Simulation summary

the reaction RhCl(PF3)2* → RhCl(PF3)* + PF3* on Rh(111) precovered with 6.4 Cl per nm², 1.57 nm² cell
functional: harmonic transition-state theory on RPBE//rev-vdW-DF2
remark: the saddle has no imaginary mode on a rigid slab; the saddle is mainly another motion than the bond's breaking; may be too fast, as any rise to the separated fragments isn't counted; the reactant is unbound in this method, so this means little
log10(kf/s⁻¹) at 200 °C: -0.4
log10(kf/s⁻¹) at 300 °C: 2.0
log10(kf/s⁻¹) at 400 °C: 3.7

the reaction cyclo[C(CHCH3)CHCHCHCH]* + O* → cyclo[C(CHCH2)CHCHCHCH]* + OH* on Mo(110)
functional: harmonic transition-state theory on RPBE//rev-vdW-DF2
log10 of the forward rate coefficient in s⁻¹ per surface site at 200 °C, for unit coverages of the reactants: 1.4
log10 of the forward rate coefficient in s⁻¹ per surface site at 300 °C, for unit coverages of the reactants: 3.4
log10 of the forward rate coefficient in s⁻¹ per surface site at 400 °C, for unit coverages of the reactants: 4.8
log10 kb (s⁻¹ per site, unit coverages) at 300 °C: 7.6

adsorbed NH3 + adsorbed F → adsorbed NH2 + adsorbed HF on Si-terminated tetragonal MoSi2(112)
functional: harmonic transition-state theory on RPBE//rev-vdW-DF2
log10 of the forward rate coefficient in s⁻¹ per surface site at 200 °C, for unit coverages of the reactants: 0.5
log10 of the forward rate coefficient in s⁻¹ per surface site at 300 °C, for unit coverages of the reactants: 2.5
log10 of the forward rate coefficient in s⁻¹ per surface site at 400 °C, for unit coverages of the reactants: 3.9

the reaction SiCl2F* → SiCl2* + F* on Si-terminated tetragonal WSi2(112)
functional: harmonic transition-state theory on RPBE//rev-vdW-DF2
log10(kf/s⁻¹) at 200 °C: 1.7
log10(kf/s⁻¹) at 300 °C: 3.6
log10(kf/s⁻¹) at 400 °C: 4.9
log10 kb (s⁻¹ per site, unit coverages) at 300 °C: 3.0

reaction Ru(Me-amd)2(CO)2* → Ru(Me-amd)2(CO)* + CO* on Ru(0001) precovered with 10.1 H per nm², 1.59 nm² cell, Me-amd: N,N'-dimethylacetamidinate
functional: harmonic transition-state theory on rev-vdW-DF2
remark: this method missed its lab check on clean surfaces' barriers; the search may have missed a lower arrangement of the layer; may be too fast, as any rise to the separated fragments isn't counted
log10(kf/s⁻¹) at 200 °C: 9.0
log10(kf/s⁻¹) at 300 °C: 9.5
log10(kf/s⁻¹) at 400 °C: 9.9

*Ti(CH3)Cl2 → *TiCl2 + *CH3 on the Al-terminated (110) facet of Al3Ti
functional: harmonic transition-state theory on r²SCAN+rVV10//rev-vdW-DF2
remark: the same calculation in rev-vdW-DF2 missed its lab check on barriers; may include the slab's own magnetism
log10(kf/s⁻¹) at 200 °C: 7.8
log10(kf/s⁻¹) at 300 °C: 8.8
log10(kf/s⁻¹) at 400 °C: 9.6

TiBr3(ads) → TiBr2(ads) + Br(ads) on TiN(100) with mixed N/Ti termination
functional: harmonic transition-state theory on optB88-vdW//rev-vdW-DF2
remark: the same calculation in rev-vdW-DF2 missed its lab check on barriers
log10(kf/s⁻¹) at 200 °C: 5.2
log10(kf/s⁻¹) at 300 °C: 6.5
log10(kf/s⁻¹) at 400 °C: 7.4
log10 kb (s⁻¹ per site, unit coverages) at 300 °C: 9.9

*SiH3SiH2SiH2 → *SiH2SiH2 + *SiH3 on the Si-terminated (111) facet of C54-TiSi2
functional: harmonic transition-state theory on r²SCAN+rVV10//rev-vdW-DF2
remark: the same calculation in rev-vdW-DF2 missed its lab check on barriers
log10(kf/s⁻¹) at 200 °C: 7.9
log10(kf/s⁻¹) at 300 °C: 8.7
log10(kf/s⁻¹) at 400 °C: 9.2
log10 kb (s⁻¹ per site, unit coverages) at 300 °C: 7.8

Al(CH3)3Cl* → Al(CH3)3* + Cl* on Co(0001)
functional: harmonic transition-state theory on rev-vdW-DF2
remark: this method missed its lab check on barriers; a bond is so stretched that an adsorbate may be little more than its pieces; only an estimate, as no saddle converged; a reactant or product has no intact minimum
log10(kf/s⁻¹) at 200 °C: 9.6
log10(kf/s⁻¹) at 300 °C: 10.1
log10(kf/s⁻¹) at 400 °C: 10.4

reaction Ir(MeCp)(cod)* + O* → Ir(cyclo[CCH2CH2CHCHCH2CH2CH])(MeCp)* + OH* on Ir(111), cod: 1,5-cyclooctadiene
functional: harmonic transition-state theory on rev-vdW-DF2
remark: this method missed its lab check on barriers; a lower path, on which other bonds change too, may exist
log10 of the forward rate coefficient in s⁻¹ per surface site at 200 °C, for unit coverages of the reactants: 2.5
log10 of the forward rate coefficient in s⁻¹ per surface site at 300 °C, for unit coverages of the reactants: 4.4
log10 of the forward rate coefficient in s⁻¹ per surface site at 400 °C, for unit coverages of the reactants: 5.7
log10 kb (s⁻¹ per site, unit coverages) at 300 °C: -14.7

AlHI(ads) → AlI(ads) + H(ads) on RhAl(110) with mixed Al/Rh termination
functional: harmonic transition-state theory on optB88-vdW//rev-vdW-DF2
remark: the same calculation in rev-vdW-DF2 missed its lab check on barriers; a bond is so stretched that an adsorbate may be little more than its pieces
log10(kf/s⁻¹) at 200 °C: 13.0
log10(kf/s⁻¹) at 300 °C: 13.0
log10(kf/s⁻¹) at 400 °C: 13.0

the reaction COH* → OH* + C* on Co/Si-terminated CoSi2(110)
functional: harmonic transition-state theory on optB88-vdW//rev-vdW-DF2
remark: the same calculation in rev-vdW-DF2 missed its lab check on barriers; the surface itself rearranges
log10(kf/s⁻¹) at 200 °C: 2.2
log10(kf/s⁻¹) at 300 °C: 4.0
log10(kf/s⁻¹) at 400 °C: 5.2
log10 kb (s⁻¹ per site, unit coverages) at 300 °C: -3.7

CH3CNCH3(ads) → CH3NCCH2(ads) + H(ads) on Al3Sc(111) with mixed Al/Sc termination
functional: harmonic transition-state theory on rev-vdW-DF2
remark: this method missed its lab check on barriers
log10(kf/s⁻¹) at 200 °C: 5.3
log10(kf/s⁻¹) at 300 °C: 6.6
log10(kf/s⁻¹) at 400 °C: 7.5
log10 kb (s⁻¹ per site, unit coverages) at 300 °C: 6.0

the reaction CH3CHO* → CH3CO* + H* on Ni-terminated δ-Ni2Si(100) (axes b < a < c)
functional: harmonic transition-state theory on r²SCAN+rVV10//rev-vdW-DF2
remark: the same calculation in rev-vdW-DF2 missed its lab check on barriers
log10(kf/s⁻¹) at 200 °C: 12.8
log10(kf/s⁻¹) at 300 °C: 12.7
log10(kf/s⁻¹) at 400 °C: 12.7
log10 kb (s⁻¹ per site, unit coverages) at 300 °C: 9.2
log₁₀ of the surface reaction probability per collision from the gas phase at 300 °C: 0.0

HN(CH3)2(ads) → N(CH3)2(ads) + H(ads) on NiSi(111) with mixed Ni/Si termination
functional: harmonic transition-state theory on optB88-vdW//rev-vdW-DF2
remark: the same calculation in rev-vdW-DF2 missed its lab check on barriers
log10(kf/s⁻¹) at 200 °C: 6.5
log10(kf/s⁻¹) at 300 °C: 7.7
log10(kf/s⁻¹) at 400 °C: 8.5
log10 kb (s⁻¹ per site, unit coverages) at 300 °C: 2.2
log₁₀ of the surface reaction probability per collision from the gas phase at 300 °C: 0.0

the reaction Ta(CH3)F4* + H* → TaF4* + CH4* on Al-terminated Al3Ta(110)
functional: harmonic transition-state theory on r²SCAN+rVV10//rev-vdW-DF2
remark: the same calculation in rev-vdW-DF2 missed its lab check on barriers; a lower minimum lies just before the saddle
log10 of the forward rate coefficient in s⁻¹ per surface site at 200 °C, for unit coverages of the reactants: 7.1
log10 of the forward rate coefficient in s⁻¹ per surface site at 300 °C, for unit coverages of the reactants: 8.1
log10 of the forward rate coefficient in s⁻¹ per surface site at 400 °C, for unit coverages of the reactants: 8.8